Simulation summary

| Compound | System | Theory | Remark | Result |
|---|---|---|---|---|
| MoF5 on Si-terminated tetragonal MoSi2(112) with 3.2 N(CH3)2 nm⁻² preadsorbed | 1.24 nm² cell | rev-vdW-DF2 | an adsorbed state may be short-lived; it may split as it lands | net Bader charge on the adsorbate -1.94 e; work function change on adsorption 0.60 eV; highest harmonic wavenumber of the adsorbate 604 cm-1 |
| Ru(acac)2(CO)2 adsorbed on Ru(10-15) precovered with 1.2 acac per nm² | 1.69 nm² cell, acac: acetylacetonate | rev-vdW-DF2 | - | net Bader charge on the adsorbate -1.47 e; work function change on adsorption -0.07 eV; highest harmonic wavenumber of the adsorbate 3080 cm-1 |
| WOCl4 adsorbed on TiN(111), with a full layer of NH in the places of the next N | coverage 1.08 per nm², intact | r2SCAN+rVV10 | an idealized termination | net Bader charge on the adsorbate -0.84 e; work function change on adsorption 3.17 eV; magnitude of the adsorbate's Hirshfeld spin moment 0.98 μB |
| OOH adsorbed on Mo(110) with a precoverage of 3.6 PF3 nm⁻² | 1.12 nm² cell | rev-vdW-DF2 | only a state on top of the layer, and a chemisorbed one may have been missed | net Bader charge on the adsorbate 0.00 e; work function change on adsorption 0.38 eV; highest harmonic wavenumber of the adsorbate 3398 cm-1 |
| SiMe3Cl adsorbed on α-cristobalite SiO2(101) with 4.9 NH2 per nm² | coverage 0.61 per nm², intact | r2SCAN+rVV10 | the surface is metastable, as it has a lower form | net Bader charge on the adsorbate 0.00 e; vacuum level shift on adsorption 0.40 eV |
| Ir(CH2CHCH2)3 adsorbed on Ir(111) precovered with 3.1 CH2CHCH2 per nm² | 1.61 nm² cell | rev-vdW-DF2 | - | net Bader charge on the adsorbate -0.16 e; work function change on adsorption 0.11 eV; highest harmonic wavenumber of the adsorbate 3109 cm-1 |
| SiHCl2 on the Ni-terminated (100) surface of δ-Ni2Si (axes b < a < c) bearing 2.9 CH2CHCH2 species per nm² | 1.05 nm² cell | rev-vdW-DF2 | - | net Bader charge on the adsorbate -0.16 e; work function change on adsorption 0.53 eV; highest harmonic wavenumber of the adsorbate 2101 cm-1 |
| atomic H adsorbed on Si-terminated PtSi(011) (axes b < a < c) precovered with 6.3 Cl per nm² | 1.58 nm² cell | rev-vdW-DF2 | the surface itself rearranges | net Bader charge on the adsorbate -0.03 e; work function change on adsorption -0.01 eV; highest harmonic wavenumber of the adsorbate 2053 cm-1 |
| CH3 on Si-terminated CoSi2(111) with 1.8 preadsorbed PF3 per nm² | 1.12 nm² cell | rev-vdW-DF2 | - | net Bader charge on the adsorbate -0.59 e; work function change on adsorption -0.12 eV; highest harmonic wavenumber of the adsorbate 3054 cm-1 |
| AlH3(N(CH3)3) adsorbed on Al/Co-terminated CoAl(110) precovered with 14.3 Al per nm² | 0.91 nm² cell | rev-vdW-DF2 | - | net Bader charge on the adsorbate -1.21 e; work function change on adsorption -1.51 eV; highest harmonic wavenumber of the adsorbate 3047 cm-1 |
| CH2OH adsorbed on Rh(111) precovered with 1.9 (EtCp) per nm² | 1.57 nm² cell | rev-vdW-DF2 | - | net Bader charge on the adsorbate -0.16 e; work function change on adsorption -0.03 eV; highest harmonic wavenumber of the adsorbate 3413 cm-1 |
| AlCl3 adsorbed on Al-terminated θ-CuAl2(001) precovered with 1.1 iPr-amd per nm² | 1.83 nm² cell, iPr-amd: N,N'-diisopropylacetamidinate | rev-vdW-DF2 | - | net Bader charge on the adsorbate -1.26 e; work function change on adsorption 0.51 eV; highest harmonic wavenumber of the adsorbate 471 cm-1 |
| PCH3 on Al/Cu-terminated η2-CuAl(001) (axis setting b < c < a) | - | rev-vdW-DF2 | - | net Bader charge on the adsorbate -1.18 e; work function change on adsorption (one adsorbate per 1.23 nm²) -0.25 eV; highest harmonic wavenumber of the adsorbate 3039 cm-1 |
| tert-butylacetylene dicobalt hexacarbonyl on bare Pt(111) | coverage 0.94 per nm², intact | r2SCAN+rVV10 | the program warned about an electronic state; partly dissociated, with a bond stretched by over 18%; at best metastable, as a reacted form is lower in r2SCAN+rVV10 | net Bader charge on the adsorbate -0.01 e; work function change on adsorption -0.46 eV |
| SiH2Cl2 on the Ni/Si-terminated NiSi(010) surface (b < a < c setting) | - | rev-vdW-DF2 | an adsorbate has partly split | net Bader charge on the adsorbate -1.03 e; work function change on adsorption (one adsorbate per 1.16 nm²) -0.21 eV; highest harmonic wavenumber of the adsorbate 2135 cm-1 |
| Zr(NEtMe)4 adsorbed on bare GaN(10-10) | coverage 0.55 per nm², intact | r2SCAN+rVV10 | partly dissociated, with a bond stretched by over 18% | net Bader charge on the adsorbate 0.14 e; vacuum level shift on adsorption -1.02 eV |
| SiH3SiH2SiH2 adsorbed on Si-terminated HfSi(210) (axes b < c < a) | - | rev-vdW-DF2 | an adsorbate has partly split | net Bader charge on the adsorbate -1.01 e; work function change on adsorption (one adsorbate per 1.07 nm²) 0.24 eV; highest harmonic wavenumber of the adsorbate 2086 cm-1 |
| SiHCl3 adsorbed on Ru/Si-terminated CsCl-type RuSi(110) precovered with 3.1 PF3 per nm² | 0.97 nm² cell | rev-vdW-DF2 | - | net Bader charge on the adsorbate 0.00 e; work function change on adsorption 0.11 eV; highest harmonic wavenumber of the adsorbate 2219 cm-1 |
| AlCl3F on Al-terminated Al3Ta(110) with 8.6 F atoms per nm² preadsorbed | 1.4 nm² cell | rev-vdW-DF2 | the surface itself rearranges; an adsorbed state may be short-lived | net Bader charge on the adsorbate -0.88 e; work function change on adsorption 0.32 eV; highest harmonic wavenumber of the adsorbate 598 cm-1 |
| WF6 adsorbed on a bare ZrN(100) slab | coverage 0.73 per nm², intact | r2SCAN+rVV10 | - | net Bader charge on the adsorbate -1.82 e; work function change on adsorption 1.89 eV |
| hexafluoroacetylacetone (enol) adsorbed on bare In0.5Ga0.5As(110) | coverage 0.69 per nm², intact | r2SCAN+rVV10 | the alloy is an ordered stand-in | net Bader charge on the adsorbate -0.93 e; vacuum level shift on adsorption 0.33 eV |
| SiH3CH3 adsorbed on Si-terminated Mo3Si(110) precovered with 11.1 C per nm² | 1.35 nm² cell | rev-vdW-DF2 | the surface itself rearranges; the layer rearranges into a lower form than its reference; an adsorbed state may be short-lived; it may split as it lands; the layer has a lower arrangement that the search missed; may include a further rebuilding of the surface | net Bader charge on the adsorbate 0.02 e; work function change on adsorption -0.37 eV; highest harmonic wavenumber of the adsorbate 3025 cm-1 |
| SiCl4 adsorbed on the CH2CHCH2-precovered (3.4 nm⁻²), Co/Si-terminated CoSi(100) surface | 1.17 nm² cell | rev-vdW-DF2 | - | net Bader charge on the adsorbate -0.01 e; work function change on adsorption -0.02 eV; highest harmonic wavenumber of the adsorbate 593 cm-1 |
| Zr(CH3)Cp adsorbed on Al-terminated D023-ZrAl3(110) | - | rev-vdW-DF2 | - | net Bader charge on the adsorbate 0.03 e; work function change on adsorption (one adsorbate per 1.47 nm²) -0.41 eV; highest harmonic wavenumber of the adsorbate 3152 cm-1 |